Simulation summary

Compound	Symmetry	Theory	Remark	Energy of mixing from BaAg2Sn2 and BaAg2Ge2 in the I4/mmm structure [meV/atom]
Ba2Ag4Sn3Ge	Amm2	optB88-vdW	doubtful: it includes the strain energy of another functional's geometry	-2.655